Simulation summary

According to HSE06 hybrid DFT, O interstitial in amorphous Ga-Zn-O (Ga:Zn = 1:1) (at a site where it rests at charge 0 as a peroxide ion, with O bonded to Zn at 1.99 Å, Ga at 2.01 Å, and O bonded to Ga at 1.89 Å) (remark: a learned potential made the glass; not checked against measurements, and a related check on crystals missed; a single hole may be bound too weakly; one site in one model; includes a lasting rearrangement of the glass) has an effective correlation energy U_eff of -0.51 eV.